Computed values

hydroxylated α-cristobalite SiO<sub>2</sub>(101) (single silanols, 4.9 OH/nm²), reaction O-H* + SiH2I2 → O-SiHI2* + H2 (first ligand exchange), slab area 1.63 nm² per cell | r2SCAN+rVV10 | H-H distance at the transition state (a bond that the reaction forms): 1.15 Å | TS bond length of the new Si-O bond: 1.77 Å | TS bond length of the scissile O-H bond: 1.14 Å | TS bond length of the scissile Si-H bond: 1.64 Å | lower limit on ν<sub>i</sub> of the TS imaginary mode: 1280 cm^-1
bare, unpassivated (001) surface of the C54 polymorph of TiSi<sub>2</sub>, surface Ti atom (bonded to 7 Si, and to O of the adsorbate; level with the adsorbate-free surface's top heavy atom) beside intact adsorbed acetone, adsorbed at an areal density of 0.64/nm² | RPBE ΔSCF on r2SCAN+rVV10 geometries (remark: its lab check passed, but had no case like this; the thin slab distorts; the surface is metastable, as it has a lower form; its calibration, in a metal, may not carry over) | Fermi-referenced Ti 2p3/2 XPS binding energy calibrated to a single measured peak: 453.93 eV
amorphous In-Zn-O with In:Zn = 1:2, O atom (bonded to 1 In and 3 Zn; 3.59 Å from the defect) at interstitial H (charge -1; as H on metal; nearest metals Zn at 1.5 Å, In at 2.2 Å, Zn at 2.5 Å, In at 2.6 Å and Zn at 2.8 Å) | r2SCAN (remark: not checked against measurements; a learned potential made the glass; usually not the lowest form at this charge; includes a lasting rearrangement of the glass; without the cell's charged background, about 0.2 eV higher per unit of positive charge; with the core hole its sign may differ) | O 1s BE shift (initial state only) vs. mean O BE of the defect-free film: 0.34 eV | initial-state contribution to the O 1s binding energy shift, referenced to the same atom with no defect present: -0.02 eV
gaseous V(OH)4, name: tetrahydroxovanadium | ωB97M-V//ωB97X-D3(BJ) (remark: not checked against measurements; unsure, as CCSD(T) disagrees) | ionization energy without geometry relaxation: 8.87 eV
4H-carborundum, N<sub>C</sub>–B<sub>C</sub> complex, 4H polytype, charge +1, spin 1/2, on the hexagonal site of C and the quasi-cubic site of C, about C1 symmetry, nucleus: Si with 3 C at 1.89 to 1.90 Å and 1 B at 1.92 Å, 1.92 Å from the atom with the most spin | r2SCAN on HSE06 geometries | net unpaired spin inside the atomic Voronoi polyhedron: 0.002 electrons
HfSi [Pnma], (201) surface, outer planes as cut: Si/HfSi/Hf/Hf at depths of 0.0/0.6/1.2/1.4 Å, axes: 6.9 × 3.8 × 5.2 Å | RPBE//rev-vdW-DF2 (remark: not checked against measurements) | WF: 4.26 eV
β-trisilicon tetranitride [P6<sub>3</sub>/m], O<sub>N</sub>–C<sub>Si</sub> complex, q = +1, N site (3 × Si, 1.73 Å) | r2SCAN (remark: such values missed their lab check) | initial-state N 1s core-level binding energy shift relative to the pristine crystal, averaged over 2 atoms at 1.9 Å from the defect center (lower value of 2 inequivalent site types at that distance): 2.00 eV | N 1s BE shift vs. defect-free bulk in the initial-state approximation (single atom 1.9 Å from the defect centre, higher-valued of 2 environments at this distance): 2.21 eV | initial-state Si 2p core-level binding-energy shift relative to the perfect crystal, averaged over 2 atoms 2.5 Å from the defect center: 0.52 eV | N 1s initial-state CLS (binding-energy scale, perfect-crystal reference) of one atom at a distance of 2.9 Å from the defect centre: 0.47 eV | initial-state Si 2p core-level binding-energy shift relative to the perfect crystal, averaged over 2 atoms 2.9 Å from the defect center: 0.95 eV | initial-state N 1s core-level binding-energy shift relative to the perfect crystal, averaged over 2 atoms 3.1 Å from the defect center: 0.44 eV
Si on a Cu site at the Σ5 (310)[001] symmetric tilt grain boundary of θ-phase CuAl<sub>2</sub>, areal solute density 1/0.91 nm⁻² | PBEsol (remark: not checked against measurements) | solute-induced change in the work of separation per solute atom in the Rice-Wang model, lowest-energy site on either fracture surface (negative = embrittling): -0.86 eV
H atom elimination from (CH<sub>2</sub>SiH<sub>3</sub>)<sub>2</sub> upon gas-phase electron capture to leave the SiH<sub>3</sub>CHCH<sub>2</sub>SiH<sub>3</sub>⁻ anion, parent molecule: 1,4-disilabutane | r2SCAN-D4//ωB97X-D3(BJ) (remark: not checked against measurements) | 0 K thermochemical threshold energy: 2.89 eV
amorphous phase of In-Ga-Zn-O with 1:4:1 cation stoichiometry, In atom (with a share of the trapped electrons; neighbours O at 2.09, 2.14, 2.24, 2.31 and 2.59 Å; nearest metal In at 2.82 Å; 3.92 Å from the defect) at interstitial H (charge -1; as a hydroxyl; nearest metals Ga at 2.4 Å, Ga at 2.5 Å, In at 2.6 Å, Ga at 2.7 Å and In at 2.9 Å) | LAK on r2SCAN geometries (remark: such values missed their lab check, which had only other elements; a learned potential made the glass; metals trap two of the electrons, and in HSE06 such forms are almost never as stable as charge +1; includes a lasting rearrangement of the glass; the sign means little, as η is near 1) | quadrupole coupling constant C_Q of ¹¹⁵In: 175 MHz | quadrupolar asymmetry parameter η<sub>Q</sub>: 0.86
Al<sub>0.67</sub>Sc<sub>0.33</sub>N (wurtzite), Zn content 4.17% and Hf content 4.17% of cation sites, fully relaxed, single Al<sub>28</sub>Sc<sub>16</sub>Hf<sub>2</sub>Zn<sub>2</sub>N<sub>48</sub> SQS | HSE06 | longitudinal sound velocity v<sub>33</sub>^D: 8.04 km s⁻¹
Ru(0001), with a full layer of H in fcc hollows, C atom (in C4H10AlO; bonded to 3 H and C; one of 2 alike) of reacted AlMe2(OiPr) (split into C4H10AlO (on Ru) and CH4 (with H from the slab, with no bond to the surface)), coverage 0.99 per nm² | r2SCAN on r2SCAN+rVV10 geometries (remark: other products may be lower; the hole is probably overscreened in this small cell) | final-state Bader charge of C, including the core-hole charge: -1.10 e | increase in the adsorbate's Bader electron population with the core hole (an overestimate of the charge transfer): 0.33